Compound & Method & N-H distance in the transition state (breaking bond) [Å] & Magnitude of the transition state's imaginary frequency (rigid slab) [cm-1] & Net Bader charge on the adsorbate in the transition state [e] & Zero-point correction to the forward barrier [eV] \\
\hline
CH$_3$NH$_2$* → CH$_3$NH* + H* on Mo(111) & rev-vdW-DF2 & 1.38 & 1261 & -0.38 & -0.20 \\
surface reaction (CH$_3$)$_3$CNH(ads) → (CH$_3$)$_3$CN(ads) + H(ads) on the Mo/N-terminated (001) plane of β-Mo$_2$N & rev-vdW-DF2 & 1.45 & 1063 & -0.82 & -0.24 \\